Simulation summary

Task: estimate the rev-vdW-DF2//r²SCAN+rVV10 result for the reaction C5H9O2* + H* → tBuCOOH at a full inhibitor layer of pivalic acid (bound by tBuCOOH + OH* → C5H9O2* + H2O; 3.3 per nm²) on a-HfO2 with an OH site density of 6.7 sites/nm² (surface cell area 1.19 nm²) (remark: r2SCAN+rVV10 missed its lab check on layers' densities and losses; one patch of a glass that a learned potential made).
Answer: ΔE_rxn to the separated products 2.09 eV

Q: What does r2SCAN meta-GGA give for substitutional Ni on the Al site at the 52.2° Σ75 (3 -4 0)/(2 -11 10) asymmetric grain boundary in CsCl-type NiAl (3.25 antisites per square nanometer, most stable of the structures examined) (remark: not checked against measurements; may depend on the cell's size)?
A: The mean segregation energy E_seg per antisite atom referenced to a substitutional site in bulk NiAl (negative = favorable) is -0.69 eV.

Task: estimate the r²SCAN+rVV10 result for a top Mg atom (originally bonded to 5 F) carrying 2 CH3 (the surface has 2 F fewer) on MgF2(110) (1.58 nm² cell).
Answer: Bader net atomic charge (NAC) of Mg 1.77 e, sum of the Bader charges of the ligands -1.62 e, outward displacement of the Mg atom 0.19 Å, shortest Mg–surface bond length 1.99 Å and number of unbroken bonds between the Mg atom and the surface 4

Q: What does optB88-vdW//rev-vdW-DF2 give for the reaction 2 Ni(CH2CHCH2)Cp(g) + 1/2 Si2Cl6(g) + 7/2 H2(g) → Ni2Si(s) + 2 CpH(g) + 2 CH3CHCH2(g) + 3 HCl(g) (remark: this method missed its lab check, putting depositions too far uphill)?
A: The ΔEel for the reaction is -1.18 eV, the Gibbs reaction energy at 200 °C, all gases at 1 bar each is -2.00 eV, the Gibbs reaction energy at 300 °C, all gases at 1 bar each is -2.24 eV and the Gibbs reaction energy at 400 °C, all gases at 1 bar each is -2.46 eV.

Task: estimate the HSE06 ΔSCF on r²SCAN+rVV10 geometries result for an O atom (in F4HOW; bonded to H and W, and to Ga of the surface) of the adsorbed product of the step O-WF5* + H2O → O-WF4(OH)* + HF (earlier: WF6 binds at O-H and loses F as HF) on amorphous InGaZnO4 with 6.9 OH per nm² (coverage 0.86 per nm²) (remark: its lab check passed, but had no case like this; one small patch, and a learned potential made the glass; the surface is metastable, as it has a lower form; the product may have lower forms).
Answer: O 1s core-level binding energy (CLBE, from the surface's pre-adsorption vacuum level, aligned to one measured peak) 537.82 eV and O 1s binding energy shift relative to the substrate peak 3.28 eV

Task: estimate the DFT-LDA result for tetragonal (P42/nmc) HfO2 doped with Sn on 3.12% of the cation sites, plus uncompensated vacancies on 1.56% of the O sites (fully relaxed Hf31SnO63 supercell, one special quasi-random structure) (remark: the same calculation in r2SCAN+rVV10 missed its lab check).
Answer: energy difference from the polar Pca2_1 phase, E − E(Pca2_1) 53.2 meV per formula unit

Q: What does harmonic transition-state theory on RPBE//rev-vdW-DF2 give for the reaction Ti(N(CH3)2)2(NH)Cl* → Ti(N(CH3)2)2NCl* + H* on N/Ti-terminated TiN(100)?
A: The base-10 logarithm of the forward reaction rate constant in s⁻¹ at 200 °C is -3.7, the base-10 logarithm of the forward reaction rate constant in s⁻¹ at 300 °C is -0.8, the base-10 logarithm of the forward reaction rate constant in s⁻¹ at 400 °C is 1.2 and the log10 of the reverse rate constant in s⁻¹ at 300 °C, per site at unit coverages is 5.6.

Task: estimate the B2GP-PLYP-D3(BJ)//ωB97X-D3(BJ) result for electron-impact dissociative attachment of NiClBr gas forming NiCl and Br⁻ (remark: not checked against measurements; spin-contaminated; an electronic state is unsure).
Answer: thermodynamic energy threshold E_thr at 0 K 0.50 eV

Q: What does scalar-relativistic ωB97M-V give for a single gas-phase pair of neutral N and Al atoms (lowest electronic state found, relative to the separated-atom limit) (remark: not checked against measurements)?
A: The interaction energy ΔE_int at 0.07 Å is 11772.9 eV, the interaction energy ΔE_int at 0.1 Å is 6984.9 eV, the interaction energy ΔE_int at 0.125 Å is 4905.0 eV, the interaction energy ΔE_int at 0.15 Å is 3622.6 eV, the interaction energy ΔE_int at 0.2 Å is 2195.5 eV and the interaction energy ΔE_int at 0.25 Å is 1442.1 eV.

Q: What does HSE06 on r²SCAN+rVV10 geometries give for a free-standing (101) slab of polar orthorhombic (Pca21) Hf0.5Zr0.5O2 with 6 cation layers (polar along c, Hf and Zr ordered in alternate layers, positive face with 3 adsorbed H2O minus 1 H⁺, negative face with 3 adsorbed H2O plus 1 H⁺, all per 37 Å²) (remark: not checked against measurements; sensitive to the arrangement of H)?
A: The ΔE_vac (P+ surface minus P− surface) is 1.40 eV and the change in ionization potential relative to the bare film (from the bulk VBM, averaged over both surfaces) is -0.83 eV.

Q: What does r2SCAN meta-GGA give for O_i in a-In-Zn-O (In:Zn = 5:1) (remark: a learned potential made the glass; not checked against measurements, and a related check on crystals missed)?
A: The site-to-site variation (standard deviation) of the 0/-2 defect level is 0.16 eV and the standard deviation of ε(0/-2) − E_VBM across sites is 0.21 eV.

Task: estimate the harmonic transition-state theory on optB88-vdW//rev-vdW-DF2 result for the reaction AlH(acac)* → Al(acac)* + H* on Cu(111) (acac: acetylacetonate) (remark: the same calculation in rev-vdW-DF2 missed its lab check on barriers).
Answer: base-10 logarithm of the forward reaction rate constant in s⁻¹ at 200 °C 10.4, base-10 logarithm of the forward reaction rate constant in s⁻¹ at 300 °C 10.9, base-10 logarithm of the forward reaction rate constant in s⁻¹ at 400 °C 11.2 and log10 of the reverse rate constant in s⁻¹ at 300 °C, per site at unit coverages 10.8